Simulation summary

bare amorphous Al2O3, reaction Al(HCOO)2* + HCOOH(g) → Al(HCOO)3* + H* (on O) at a top Al atom (originally bonded to 3 O), 1.11 nm² cell by r2SCAN+rVV10 (remark: not checked against measurements; one patch of a glass that a learned potential made) => reaction energy ΔE for taking up the ligand -1.57 eV
amorphous HfO$_{2}$ with 6.7 F/nm², reaction Hf* + F* + Zn(C2H5)2(g) → Hf(C2H5)* + ZnF(C2H5)(g) at a top Hf atom (originally bonded to 5 F and 1 O), 1.19 nm² supercell by r2SCAN+rVV10 (remark: not checked against measurements; one patch of a glass that a learned potential made; the surface is metastable, as it has a lower form) => reaction energy ΔE for taking up the ligand 1.04 eV
surface-fluorinated bixbyite In$_{2}$O$_{3}$(111) (F coverage: 3.4 atoms/nm²), reaction In(hfac)2* + F* + Hhfac(g) → In(hfac)3* + HF(g) at a top In atom (originally bonded to 3 O and 3 F), 1.78 nm² supercell by ωB97M-V//r2SCAN+rVV10 (remark: not checked against measurements; a state may be metastable) => reaction energy ΔE for taking up the ligand 1.05 eV
YF3(010), reaction Y(CH3)2* + F* + Al(CH3)3(g) → Y(CH3)3* + AlF(CH3)2(g) at a top Y atom (originally bonded to 8 F), 1.66 nm² cell by rev-vdW-DF2//r2SCAN+rVV10 (remark: not checked against measurements) => reaction energy ΔE for taking up the ligand 1.68 eV
amorphous GaF$_{3}$ (a-GaF$_{3}$), reaction Ga* + F* + Hhfac(g) → Ga(hfac)* + HF(g) at a top Ga atom (originally bonded to 5 F), 1.39 nm² supercell by HSE06-D3(BJ)//r2SCAN+rVV10 (remark: not checked against measurements; one site of one small amorphous model) => reaction energy ΔE for taking up the ligand -0.65 eV
MgF2(110), reaction Mg* + F* + SiI4(g) → MgI* + SiFI3(g) at a top Mg atom (originally bonded to 5 F), 1.58 nm² cell by HSE06-D3(BJ)//r2SCAN+rVV10 (remark: not checked against measurements) => reaction energy ΔE for taking up the ligand -0.07 eV
α-AlF$_{3}$ (11$\bar{2}$0), reaction AlCl* + F* + HCl(g) → AlCl2* + HF(g) at a top Al atom (originally bonded to 5 F), 1.39 nm² supercell by rev-vdW-DF2//r2SCAN+rVV10 (remark: not checked against measurements; a state may be metastable) => reaction energy ΔE for taking up the ligand 0.77 eV
($\bar{1}$11) surface of β-ZrF$_{4}$, reaction Zr* + F* + Zn(C2H5)2(g) → Zr(C2H5)* + ZnF(C2H5)(g) at a top Zr atom (originally bonded to 6 F), 1.80 nm² supercell by r2SCAN+rVV10 (remark: not checked against measurements) => reaction energy ΔE for taking up the ligand 1.04 eV
(100)-oriented HfF$_{4}$ surface, reaction Hf* + F* + HCOOH(g) → Hf(HCOO)* + HF(g) at a top Hf atom (originally bonded to 6 F), 1.52 nm² supercell by ωB97M-V//r2SCAN+rVV10 (remark: not checked against measurements) => reaction energy ΔE for taking up the ligand -0.56 eV
(100) ScF$_{3}$ at the fivefold site, reaction Sc* + F* + Hacac(g) → Sc(acac)* + HF(g) at a top Sc atom (originally bonded to 5 F), 1.62 nm² supercell by r2SCAN+rVV10 (remark: not checked against measurements) => reaction energy ΔE for taking up the ligand -0.88 eV
NiCl$_{2}$(10$\bar{1}$4) carrying one additional NiCl$_{2}$ formula unit, reaction Ni(CH3)* + Cl* + CH4(g) → Ni(CH3)2* + HCl(g) at the added Ni atom (originally bonded to 4 Cl), 1.44 nm² supercell by HSE06-D3(BJ)//r2SCAN+rVV10 (remark: not checked against measurements; another spin state is close in energy) => reaction energy ΔE for taking up the ligand 1.46 eV
InF3(01-12), reaction In(OCH3)* + F* + CH3OH(g) → In(OCH3)2* + HF(g) at a top In atom (originally bonded to 6 F), 1.17 nm² cell by r2SCAN+rVV10 (remark: not checked against measurements) => reaction energy ΔE for taking up the ligand 0.23 eV